According to r2SCAN, Reuss's bound at 300 K, tetragonal Nd$_3$S$_4$ (I4/mmm, no. 139) has a bulk modulus in the Reuss approximation at room temperature from the r2SCAN meta-GGA of 69.4 GPa. According to r2SCAN, Reuss's bound at 300 K, cubic HfNi$_5$ (F$\bar{4}$3m, no. 216) has a bulk modulus in the Reuss approximation at room temperature from the r2SCAN meta-GGA of 194.7 GPa. According to r2SCAN, Reuss's bound at 300 K, orthorhombic CoNiCuGe$_2$ (Pmma, no. 51) has a bulk modulus in the Reuss approximation at room temperature from the r2SCAN meta-GGA of 146.8 GPa. According to r2SCAN, Reuss's bound at 300 K, tetragonal Ca$_3$YZn$_4$ (P4/mmm, no. 123) has a bulk modulus in the Reuss approximation at room temperature from the r2SCAN meta-GGA of 39.4 GPa. At the r2SCAN, Reuss's bound at 300 K level, BaSi6N8 (Imm2) shows a bulk modulus in the Reuss approximation at room temperature from the r2SCAN meta-GGA of 166.2 GPa. At the r2SCAN, Reuss's bound at 300 K level, hexagonal Hf$_3$Zr$_5$N$_8$ (P$\bar{6}$m2, no. 187) shows a bulk modulus in the Reuss approximation at room temperature from the r2SCAN meta-GGA of 257.3 GPa. According to r2SCAN, Reuss's bound at 300 K, rhombohedral ZnScGaO$_4$ (R3m, no. 160) has a bulk modulus in the Reuss approximation at room temperature from the r2SCAN meta-GGA of 179.4 GPa. In the lab, ZnS (F-43m) shows a bulk modulus of 75 GPa (zincblende). According to r2SCAN+rVV10, Reuss's bound at 300 K, zinc-blende ZnS (F-43m) has a bulk modulus in the Reuss approximation at room temperature from the r2SCAN meta-GGA of 79.0 GPa.